interface between fcc Ir(111) and MnP-type NiSi(010), listed from the bottom up, matched at 13:3 surface cells, strained by up to 2.6%, each crystal's close-packed rows turned from the last one's by 3° / PBEsol with spin–orbit coupling + Landauer transport (remark: the same calculation in r2SCAN missed its lab check on sharp joins of pure metals; an idealized interface) / Sharvin-corrected specific resistance 1.33 fΩ m² / mean probability of electron backscattering into the lower Ir for incidence from that side 77.7 % / average reflection probability of electrons arriving from the overlying NiSi 28.5 % / specific Landauer conductance (per unit area) 0.4001 ×10¹⁵ S/m²
Σ3 (22-1)/(001)[1-10] asymmetric tilt grain boundary in rock-salt TiN / PBEsol + Landauer transport (remark: the same calculation in r2SCAN missed its lab check on pure metals' clean boundaries) / Sharvin-corrected specific resistance 1.58 fΩ m² / mean electron reflection probability for incidence from the (221̄) grain 68.1 % / mean electron reflection probability for incidence from the (001) grain 62.9 % / specific Landauer conductance (per unit area) 0.4156 ×10¹⁵ S/m²
W(110)/VSi₂(0001) (bcc/C40) heterostructure, listed from the bottom up, matched at 10:4 surface cells, strained by up to 0.5%, each crystal's close-packed rows turned from the last one's by 4° / LAK + Landauer transport (remark: the same calculation in r2SCAN missed its lab check on sharp joins of pure metals; an idealized interface) / Sharvin-corrected specific resistance 3.96 fΩ m² / mean probability of electron backscattering into the lower W for incidence from that side 75.9 % / average reflection probability of electrons arriving from the overlying VSi₂ 57.0 % / specific Landauer conductance (per unit area) 0.1677 ×10¹⁵ S/m²
the asymmetric 40.5° grain boundary (5 -14 3)/(-5 -13 6) (Σ23) in bcc Ta / PBEsol + Landauer transport (remark: the same calculation in r2SCAN missed its lab check) / Sharvin-corrected specific resistance 0.809 fΩ m² / mean electron reflection probability for incidence from the (5 1̄4 3) grain 59.3 % / mean electron reflection probability for incidence from the (5̄ 1̄3 6) grain 58.9 % / specific Landauer conductance (per unit area) 0.7304 ×10¹⁵ S/m²
interface between fcc Cu(111) and Al₈Mo₃(010) (space group C2/m), listed from the bottom up, matched at 16:1 surface cells, strained by up to 2.9%, each crystal's close-packed rows turned from the last one's by 1° / PBEsol + Landauer transport (remark: the same calculation in r2SCAN missed its lab check on sharp joins of pure metals; an idealized interface; sensitive to the cell, as the crystal has few channels) / Sharvin-corrected specific resistance 25.4 fΩ m² / mean probability of electron backscattering into the lower Cu for incidence from that side 97.6 % / average reflection probability of electrons arriving from the overlying Al₈Mo₃ 36.4 % / specific Landauer conductance (per unit area) 0.02639 ×10¹⁵ S/m²
bcc Mo(110) / 7.1 F atoms per nm² / bcc W(110) junction, listed from the bottom up, strained by up to 0.3%, close-packed rows parallel / r2SCAN + Landauer transport (remark: this method missed its lab check on sharp joins of pure metals; an idealized interface) / Sharvin-corrected specific resistance 1.28 fΩ m² / mean probability of electron backscattering into the lower Mo for incidence from that side 62.8 % / average probability that an electron coming from the upper W is reflected 46.8 % / specific Landauer conductance (per unit area) 0.4296 ×10¹⁵ S/m²
Σ13 (001) twist grain boundary in fcc Cu / LAK + Landauer transport (remark: the same calculation in r2SCAN missed its lab check) / Sharvin-corrected specific resistance 0.110 fΩ m² / R̄ 10.9 % / specific Landauer conductance (per unit area) 0.9838 ×10¹⁵ S/m²
(33-61) twin boundary in WC-type WC / r2SCAN + Landauer transport (remark: this method missed its lab check on pure metals' clean boundaries) / Sharvin-corrected specific resistance 10.5 fΩ m² / R̄ 73.9 % / specific Landauer conductance (per unit area) 0.07057 ×10¹⁵ S/m²
the C54 TiSi2(001) / 4 atomic planes of bcc Ta(110) / bcc Mo(110) junction, listed from the bottom up, matched at 6:15:16 surface cells, strained by up to 4%, each crystal's close-packed rows turned from the last one's by 1° then 0°, with a the shortest axis and c the longest / r2SCAN + Landauer transport (remark: this method missed its lab check on sharp joins of pure metals; an idealized interface) / Sharvin-corrected specific resistance 2.73 fΩ m² / average interface reflection coefficient for electrons coming from the TiSi₂ below 54.4 % / average probability that an electron coming from the upper Mo is reflected 78.5 % / specific Landauer conductance (per unit area) 0.2435 ×10¹⁵ S/m²
the fcc Rh(111) / 3.6 F atoms per nm² / fcc Rh(111) junction, listed from the bottom up, close-packed rows parallel, the two leads aligned / r2SCAN + Landauer transport (remark: this method missed its lab check on sharp joins of pure metals; an idealized interface; it has moments that may be an artifact) / Sharvin-corrected specific resistance 0.170 fΩ m² / R̄ 26.9 % / specific Landauer conductance (per unit area) 1.587 ×10¹⁵ S/m²
interface between NaCl-type TiN(001) and fcc Ir(111), listed from the bottom up, matched at 11:16 surface cells, strained by up to 1.8%, each crystal's close-packed rows turned from the last one's by 4° / LAK + Landauer transport (remark: the same calculation in r2SCAN missed its lab check on sharp joins of pure metals; an idealized interface; a lower structure may exist) / Sharvin-corrected specific resistance 3.43 fΩ m² / average interface reflection coefficient for electrons coming from the TiN below 78.6 % / average probability that an electron coming from the upper Ir is reflected 87.2 % / specific Landauer conductance (per unit area) 0.2418 ×10¹⁵ S/m²
the fcc Rh(111) / 15 atomic planes of Ta-terminated rock-salt TaN(111) / fcc Rh(111) junction, listed from the bottom up, matched at 4:3:4 surface cells, strained by up to 0.1%, each crystal's close-packed rows turned from the last one's by 30° then 30°, the two leads twinned / PBEsol + Landauer transport (remark: the same calculation in r2SCAN missed its lab check on sharp joins of pure metals; an idealized interface; a lower structure may exist) / Sharvin-corrected specific resistance 1.73 fΩ m² / R̄ 79.3 % / specific Landauer conductance (per unit area) 0.4571 ×10¹⁵ S/m²